- Sc3ZrO in Cm: r²SCAN, for the best-conducting or the mean polarisation (remark: above a zero of ε1 at 1.82 eV that is too damped to count) E_pl of the lowest plasmon mode (best-conducting or average polarization) 13.49 eV
- trigonal Y2MgS3 in P-3m1, No. 164: r²SCAN, for the best-conducting or the mean polarisation E_pl of the lowest plasmon mode (best-conducting or average polarization) 2.76 eV